First-principles data

According to MGGAC, Al1 Ga1 Rh4 Si4 (C2/m, #12) has an electronic density of states near the Fermi level (within about 0.4 eV) of 0.238 states/eV per atom.